DFT (r2SCAN) gives ScMn2B2 (space group I4/mmm) (transition: Néel) an energy of the spin-disordered state relative to the magnetically ordered state of 204 meV per spin, a proportion of spin magnitude preserved under magnetic disorder of 89 % and a pressure difference Δp (magnetically disordered minus ordered) of -1.4 GPa.

DFT (r2SCAN) predicts that Mn$_3$Ga$_2$Al (space group Cmmm, orthorhombic) (transition: Néel) has an energy of the spin-disordered state relative to the magnetically ordered state of 147 meV per spin, a proportion of spin magnitude preserved under magnetic disorder of 100 % and a pressure difference Δp (magnetically disordered minus ordered) of 0.6 GPa.

DFT (r2SCAN) gives ReMn$_2$B (space group Cmcm, orthorhombic) (transition: Néel) an energy of the spin-disordered state relative to the magnetically ordered state of 134 meV per spin, a proportion of spin magnitude preserved under magnetic disorder of 88 % and a pressure difference Δp (magnetically disordered minus ordered) of -4.4 GPa.